Calculated properties

At the r2SCAN level, a neutral vacant Ga site (site 3 of 7) in triclinic Ga7NP2As4 in P1 (cell size N_atoms = 28) (remark: doubtful: the cells may differ in a second way, such as a distortion that only some of them made, so their differences needn't come from the stated change) shows a calculated widest gap near the Fermi level of 0.598 eV. At the SevenNet-l3i5 (machine-learned potential) level, tetragonal Fe4CoSb4 in I4/m (remark: doubtful: the cell and its end members may not have kept one structure) shows an energy of mixing from Fe5Sb4 and Co5Sb4 in the I4/m structure of 27.90 meV/atom. According to r2SCAN, a cubic PuB12(001) slab in Fm-3m (3.7 Å thick film) has a work function of 5.92 eV. According to HSE06+D3(BJ), a two-dimensional crystal of rhombohedral Na2UI6 in R-3 (1-layer-thick film) has a calculated band gap of 2.70 eV. According to optB86b-vdW, Te substituting for P (4-fold site) in MgP2 in Cmce (1 in 24) (remark: doubtful: it includes the strain energy of another functional's geometry) has a substitution energy of 1.37 eV. According to PBEsol, Cu6ZnAl in P-6m2 has a density of states within about 0.4 eV of the Fermi level of 0.294 states/eV per atom. At the LDA level, a rhombohedral LiSnS2(10-10) slab in R-3m (5.4 Å thick film) (remark: doubtful: it includes the strain energy of another functional's geometry) shows a surface energy of 0.54 J/m2. At the HSE06 level, the (001) surface of Mg2IrZn2 in C2/c (13.2 Å film) (remark: doubtful: it includes the strain energy of another functional's geometry) shows a surface energy of 1.19 J/m2. According to r2SCAN, a D022 VAl3(100) slab in I4/mmm (7.5 Å thick film) (remark: doubtful: it includes the strain energy of another functional's geometry) has a surface energy of 2.04 J/m2. According to rVV10, a neutral vacant S site (site 2 of 3) in rhombohedral Pt2S3 in R-3m (cell size N_atoms = 30) has a density of states within about 0.4 eV of the Fermi level of 0.362 states/eV per atom. At the HSE06 level, orthorhombic AgCu5 in Amm2 (remark: doubtful: it includes the strain energy of another functional's geometry) shows an energy of formation of 0.07 eV/atom. According to r2SCAN, a tetragonal Mg4Zr5(100) slab in I4/mmm (14.1 Å thick film) has a mean distance to the nearest neighbour of 3.037 Å, a distance between the film's outermost nuclei of 12.47 Å and a shortest distance between two atoms of 2.855 Å. At the PBEsol level, a (100) film of CaPd4In2 (about 8 Å thick (on the ordered crystal's own axes), with Pb for the outermost In) (remark: doubtful) shows a density of states within about 0.2 eV of the Fermi level of 0.595 states/eV per atom. At the PBEsol level, a triclinic InSeO3F(001) slab in P-1 (19.6 Å thick film) shows an ionization energy of 7.05 eV. According to r2SCAN+D3(BJ), a Sb-for-Sn substitution (site 2 of 4) in trigonal Sn4PtS8Se2 in P3m1 (25% Sb substitution) has a lattice constant a of 3.674 Å, a lattice constant c of 29.33 Å, a mean distance from the doped site to its 6 nearest neighbours of 2.628 Å and a change in volume per atom of 0.572 %. According to r2SCAN, Y2Ni6Al3Tl in C2/m has a volume of 15.4 Å³/atom. At the PET-OMat-S (machine-learned potential) level, tetragonal Fe6Pt3PdNi2 in P4/mmm shows a bulk modulus of 76 GPa. At the LDA level, Sb2AsTe2 in C2/m shows a density of states within about 0.4 eV of the Fermi level of 0.258 states/eV per atom. At the MACE-MPA-0 (machine-learned potential) level, rhombohedral CdAl4As4Se in R3m shows a volume of 24.4 Å³/atom. At the HSE06+D3(BJ) level, a sheet of In2Sb2Se3Te3 in P1 (1 layer) shows a density of states within about 0.2 eV of the Fermi level of 0.269 states/eV per atom. According to BEEF-vdW, a neutral Ge vacancy (site 1 of 2) in YIr4Ge6 in I-42m (33-atom cell, from the pure elements) (remark: doubtful: it includes the strain energy of another functional's geometry) has a defect formation energy of 0.25 eV. At the PBEsol level, a two-dimensional crystal of SbSe2 shows a work function of 5.33 eV. According to HSE12, a monoclinic ScAu5(010) slab in C2/m (8.1 Å thick film) has a calculated band gap of 0.00 eV. At the r2SCAN level, an orthorhombic Mn2GeO4(010) slab in Pbam (13.9 Å thick film) (remark: not the ground state) shows an ionization energy of 4.26 eV. According to HSE06, YbFe4Ge2 in P42/mnm has a net moment of 1.54 μB/atom. At the r2SCAN level, the neutral Pd self-interstitial in tetragonal Zr2Pt3PdSi4 in P-4m2 (cell size N_atoms = 40) shows a largest shift of a host atom of 1.079 Å. According to r2SCAN-L, tetragonal Ru2Al3 in I4/mmm has a density of states within about 0.4 eV of the Fermi level of 0.318 states/eV per atom. According to HSE06, the (11-20) surface of delafossite ScAgO2 in R-3m (8.0 Å film) has a surface energy of 1.07 J/m2. According to r2SCAN, a low-temperature orthorhombic NaCN(001) slab in Pmmn (4.9 Å thick film) has an electron affinity of 1.87 eV. At the HSE06 level, a Si-for-P substitution (site 1 of 3) in monoclinic Ga4P3As in Cc (1-in-12 replacement) shows a calculated gap between filled and empty levels of 0.000 eV. According to PET-OMAD-S (machine-learned potential), orthorhombic Ti15In6Bi2As in Fmmm has a shear modulus (Hill average) of 41.78 GPa, a Young's modulus (Hill average) of 110.8 GPa, a highest zone-centre vibration of the computed cell of 253.3 cm⁻¹, an energy of mixing from Ti5In2Bi and Ti5In2As in the I4/mmm structure of 6.822 meV/atom, a Poisson's ratio (Hill average) of 0.327 and a longitudinal speed of sound in a polycrystal of 4.688 km/s. According to r2SCAN, monoclinic Pt6Ag5 in C2/m has a density of states within about 0.4 eV of the Fermi level of 0.597 states/eV per atom.